First-principles data

r²SCAN predicts that GaNi12Sb3 (P4/mmm) has a CIELAB lightness L* of 83, an a* of 1, a CIE b* of 11 and a colour coordinate C* (CIELAB) of 11. r2SCAN+rVV10 gives GaY5Te5 (C2/m) a Ga-site V_zz of 1.46 ×10²¹ V/m², an asymmetry parameter of the electric field gradient at Ga of 0.84, an absolute value of eQV_zz/h at the gallium nucleus of 6.04 MHz and a position of the highest-frequency peak in the gallium NQR spectrum of 3.36 MHz. r2SCAN+U predicts that MoHf2O6 (P-1) has an absolute local spin moment on Mo including SOC of 1.15 μB and a total spin magnetic moment with spin-orbit coupling of 2.00 μB per formula unit. r2SCAN+U gives KV4P7O24 (P-1) a magnetic moment of 0.00 Bohr magnetons per atom.